Calculated properties

formula, space group, system, theory, remark, result
nitrided SiO2 film on the polar 4H-SiC surfaces, -, Si atom (bonded to 3 O at 1.61 to 1.63 Å and 1 Si at 2.36 Å; 1.4 Å from the defect's centre; 3.5 Å into the amorphous SiO2 from the interface at the C face (000-1) of 4H-SiC) at an O vacancy (charge 0; 3.4 Å into the amorphous SiO2 from the interface at the C face (000-1) of 4H-SiC) in a stack, PBEsol ΔSCF on HSE06 geometries, atoms' shifts narrowly missed their lab check; one small model of the interface; the frozen core made Si's shifts 12% too large in test molecules, Si 2p chemical shift relative to the same atom in the absence of the defect -0.49 eV; contribution of initial-state effects to the silicon 2p XPS shift compared with the same atom without the defect -0.10 eV; final-state (screening) contribution to the Si 2p binding energy shift relative to the same atom in the defect-free structure -0.39 eV
H-terminated Si(110) (one H per surface Si atom), -, "etch step (*Si)(*SiH)Si(OH)2 + H2O(g) + NH3(g) → (*SiH)Si(OH)3 + *SiH + NH3(g) (H2O breaking the Si-Si back bond, with NH3 as the proton's relay; once the site has reacted with 1 H2O), 1.25 nm² cell", r2SCAN+rVV10, this method missed its lab check on barriers; the saddle covers only part of the step, barrier height ΔE‡ above the adsorbed pre-reaction complex 0.52 eV; transition-state energy relative to the separated reactants -0.51 eV; transition-state energy relative to the adsorbed products 1.21 eV
amorphous InGaZnO4 (cooled at 3 K/ps), -, "Zn atom (neighbours O at 1.92, 1.93, 2.01 and 2.04 Å; nearest metal Ga at 2.83 Å), defect-free, quenched sample 6", r2SCAN ΔSCF, not checked against measurements; a learned potential made the glass, Zn 2p XPS binding energy shift vs. the mean over Zn atoms in the defect-free film -0.19 eV
reaction SiH2SiH2* → 2 SiH2* on Sc/Si-terminated ScSi(010) (axes c < a < b), -, -, rev-vdW-DF2, this method missed its lab check, activation energy (E_a) relative to the adsorbed reactant state 0.68 eV
hydroxylated monoclinic ZrO2 (-111) facet with 4.5 μ-OH groups per nm², -, "surface O atom (bonded to 3 Zr, and to Zr of the adsorbate; 0.8 Å below the adsorbate-free surface's top heavy atom) beside intact adsorbed ZrCp(NMe2)3, coverage 0.75 per nm²", r2SCAN ΔSCF on r2SCAN+rVV10 geometries, "its lab check passed, but had no case like this; partly dissociated, with a bond stretched by over 18%; a bond of the surface opens", "E_B(O 1s) (adsorbate-free surface E_vac = 0, calibrated to one experimental line) 534.38 eV; O 1s binding energy shift relative to the substrate peak -0.28 eV; O 1s core-level shift excluding final-state screening, relative to the same line of the substrate -0.12 eV; ΔBE_final(O 1s) vs. substrate peak -0.16 eV"
amorphous In-Ga-Zn oxide (In:Ga:Zn = 2:3:1), -, "O atom (bonded to 1 In and 3 Ga; to 1 In and 2 Ga without the defect; 3.58 Å from the defect) at an O vacancy holding one H (charge -1; as H on metal; the missing O was bonded to 1 In and 2 Ga; nearest metals In at 1.8 Å, Ga at 1.8 Å, Ga at 2.4 Å, Zn at 2.8 Å and In at 2.9 Å)", r2SCAN meta-GGA, "not checked against measurements; a learned potential made the glass; metals trap two of the electrons, and in HSE06 such forms are almost never as stable as charge +1; without the cell's charged background, about 0.2 eV higher per unit of positive charge; with the core hole its sign may differ", "initial-state chemical shift of the O 1s binding energy from its mean in the defect-free film -0.08 eV; O 1s binding energy shift in the initial-state approximation, relative to the same atom without the defect -0.02 eV"
adsorbate-free Mo(110), -, "band of the symmetric Mo-N stretch of NH2 bonded to two Mo (one mode per cell) at the reacting site after the step NH3 → NH2* + H* (NH3 dissociates at a bond to H), 1.1 nm² cell", rev-vdW-DF2, the product may have lower forms, avg. bond length (stretching bonds) 2.172 angstrom
gaseous SnI2, -, name: tin diiodide, binary-encounter-Bethe (BEB) theory on G0W0 levels//ωB97X-D3(BJ), this method missed its lab check, peak total electron-impact ionisation cross-section 16.3 Å²
cubic PbSe, No. 225, "(110) slab, 17.5 Å slab, with a stepped cut in a cell of 6.18 × 8.74 Å, for the Se atom 2.02 Å below the outermost atom", r2SCAN meta-GGA, -, QTAIM atomic charge -0.92 e; minimum Se-Pb distance 2.841 angstrom
HfO2 (amorphous) contacted on both sides by Ti3AlC(001), -, Hf atom (bonded to 6 O at 2.03 to 2.29 Å and 1 Al at 3.33 Å; 4.0 Å from the defect's centre; 2.8 Å into the amorphous HfO2 from the electrode's outer plane) at C on O's site (0.4 Å outside the electrode's outer plane) in a stack, PBEsol ΔSCF on r2SCAN geometries, "atoms' shifts narrowly missed their lab check; one small model of the interface; includes a wider rearrangement of the stack; atoms move off their sites; the stack's own moments are left out; without the defect, a final state screened by an electron from the metal, up to 1 eV under the poorly screened one; a final state screened by an electron from the metal, up to 1 eV under the poorly screened one; the frozen core made Hf's shifts 21% too large in test molecules", Hf 4f chemical shift relative to the same atom in the absence of the defect -0.43 eV; contribution of initial-state effects to the hafnium 4f XPS shift compared with the same atom without the defect -0.07 eV; final-state (screening) contribution to the Hf 4f binding energy shift relative to the same atom in the defect-free structure -0.36 eV
4H-SiC, -, "F_i-S_C, 4H polytype, charge +1, on the C site with 4 Si at 1.88 to 1.90 Å, atom: S with 4 Si at 2.10 to 2.25 Å and 1 F at 2.23 Å, part of the defect", PBEsol ΔSCF on r2SCAN geometries, "such values missed their lab check, which had only other elements", S 2p core-level shift with respect to S_C in the +2 charge state -0.59 eV
In-Zn-O in the amorphous phase (In:Zn at. ratio 1:5), -, "Zn atom (bonded to 4 O; 3.51 Å from the defect) at an O vacancy (charge +2; the missing O was bonded to 1 In and 3 Zn; nearest metals Zn at 2.0 Å, Zn at 2.2 Å, Zn at 2.5 Å, In at 2.6 Å and In at 3.3 Å)", LAK on r2SCAN geometries, such values missed their lab check; a learned potential made the glass, electric quadrupole interaction constant C_Q(⁶⁷Zn) 36.4 MHz
"bare Ir(100) following chlorine adsorption, 3.4 × 10¹⁴ cm⁻² Cl added", -, "removal of one surface atom as Ir(g), 1.18 nm² cell", rev-vdW-DF2//r2SCAN+rVV10, not checked against measurements; an upper bound, "ΔE_removal at the most favorable site found, with any ligands drawn from the surface 7.82 eV"
clean surface of Al2O3 in the amorphous phase, -, "surface O atom (bonded to 2 Al, and to W of the adsorbate; 0.1 Å above the adsorbate-free surface's top heavy atom) beside reacted WF6 (split into F5W (on Al and O) and F (on Al)), coverage 0.90 per nm²", r2SCAN+rVV10, "one small patch, and a learned potential made the glass; other products may be lower", shortest O–Al bond length 1.77 angstrom; largest bonded O–Al distance 1.90 angstrom; O–W(ads) bond length 2.02 angstrom
bare rutile SnO2(110), -, "ordered monolayer of the phosphonic acid C12H27O3P (R-PO(OH)2 → RPO3H* + H*, R = dodecyl, H* on a surface anion), 4.66 molecules per nm², 2 per cell", rev-vdW-DF2, sensitive to the slab's thickness; not every molecule is bonded to the surface, no. of gauche bonds in tails 0 per cell; mean count of surface attachment bonds 1 per molecule; bond length ⟨r(O_mol–Sn_surf)⟩ 2.12 angstrom
"pristine tetragonal W2N (001), isostructural with β-Mo2N", -, "ordered monolayer of the phosphonic acid C6H7O3P (R-PO(OH)2 → RPO3H* + ½ H2, R = phenyl), 3.64 molecules per nm², 2 per cell", rev-vdW-DF2, this kind of calculation missed its lab check; such tilts were far too large, mean θ_tilt (tail axis to surface normal) 26.5 deg
Ga-Zn-O in the amorphous phase (Ga:Zn at. ratio 5:1), -, "O atom (neighbours Ga at 1.84 Å (which has 4 O), Ga at 1.84 Å (3 O), Zn at 1.89 Å (4 O); 2.61 Å from the defect) at an O vacancy holding one H (charge -1; as H on metal; the missing O was bonded to 3 Ga; nearest metals Ga at 1.8 Å, Ga at 1.8 Å, Ga at 1.9 Å, Zn at 3.6 Å and Ga at 3.6 Å)", r2SCAN meta-GGA, "not checked against measurements; a learned potential made the glass; metals trap two of the electrons; without the cell's charged background, about 0.2 eV higher per unit of positive charge; with the core hole its sign may differ", "initial-state chemical shift of the O 1s binding energy from its mean in the defect-free film -0.39 eV; O 1s binding energy shift in the initial-state approximation, relative to the same atom without the defect -0.69 eV"
amorphous SiO2 (4.1 OH/nm²), -, "etch step (*O)3SiF + HF(g) → (*O)2SiF2 + *OH (HF breaking the Si-O back bond), at a site where one Si atom starts bonded to F at 1.59, O at 1.60, O at 1.63, O at 1.63 Å, 1.45 nm² cell", ωB97M-V//r2SCAN+rVV10, "r2SCAN+rVV10 missed its lab check on barriers; one patch of a glass that a learned potential made; one site of one small amorphous model; the reference surface relaxed to a lower form; the surface is metastable, as it has a lower form", barrier height measured from the adsorbed state 1.34 eV
amorphous Y2Si2O7, -, "one H2 molecule, at one cell's bottleneck, in a ring of 2 Y, 3 Si and 5 O atoms, centred 1.72 Å from the nearest atom of the undisturbed glass, closest contact H to O 2.18 Å", rev-vdW-DF2 on r2SCAN+rVV10 geometries, not checked against measurements; a learned potential made the glass, "activation energy of permeability (peak of the lowest-barrier path across the glass, gas-phase reference) 1.18 eV; bottleneck energy of the easiest diffusion path through the glass, relative to the most stable site 1.21 eV"
bare Al(111) substrate, -, "ordered monolayer of the carboxylic acid C7H6O2 (R-COOH → RCOO* + ½ H2, R = phenyl), 3.63 molecules per nm², 1 per cell", r2SCAN+rVV10 on rev-vdW-DF2 geometries, this kind of calculation missed its lab check; such changes were mostly too negative; a thicker slab binds a little more weakly, work-function modification Δϕ due to the coating -1.79 eV
HBr adsorbed on β-Si3N4(10-10) with 4.5 NH2 and 4.5 NH per nm², -, "coverage 0.76 per nm², intact", r2SCAN+rVV10, "at best metastable, as a reacted form is lower in r2SCAN+rVV10", shortest nonbonded Br···N distance between adsorbate Br and surface N 3.13 angstrom; maximum change in Br–H bond length upon adsorption 0.009 angstrom
hydroxyl-covered monoclinic HfO2(-111) with OH densities of 2.3 nm⁻² (terminal) and 2.3 nm⁻² (bridging), -, "N atom (in C6H18N3Sn; bonded to 2 C and Sn) of the adsorbed product of the step O-H* + Sn(NMe2)4 → O-Sn(NMe2)3* + HNMe2, coverage 0.76 per nm²", r2SCAN ΔSCF on r2SCAN+rVV10 geometries, not checked against measurements; the product may have lower forms, N 1s CLS w.r.t. N coordinated to 2 C and 1 Sn in a free Sn(NMe2)4 molecule -0.44 eV; initial-state contribution to the N 1s core-level shift relative to N bonded to 2 C and Sn in gas-phase Sn(NMe2)4 0.41 eV; relaxation contribution to the N 1s BE shift relative to N bonded to 2 C and Sn in the free Sn(NMe2)4 molecule -0.85 eV
wet-chemical Ge-H bond oxidation by aqueous H2SO5 in a GeH2(SiH3)-H cluster representing SiGe, -, "3 further explicit waters, etchant at 1 mol/L, its parts already together, one-step oxidation", LC-ωPBE-D3(BJ)/SMD//B3LYP-D4, "this method missed its lab check; B3LYP-D4 and ωB97M-V disagree, so the saddle may be misplaced; ωB97M-V's barriers for Ge and SiGe are far above those from measured etch rates", "free energy of activation ΔG_act (25 °C, max. rise from reactants or any prior minimum) 150.6 kJ mol⁻¹; log10 of the pseudo-first-order Eyring rate constant per bond in s⁻¹ at 25 °C and 1 mol/L preassociated etchant -13.6"
La-doped HfO2/SiO2 bilayer on the Si(001) substrate, -, mean line of the regular Hf atoms inside the amorphous HfO2 in a stack, PBEsol on HSE06 geometries, one small model of the interface; the frozen core made Hf's shifts 21% too large in test molecules, standard deviation of per-atom Hf 4f shifts in the initial-state approximation 0.26 eV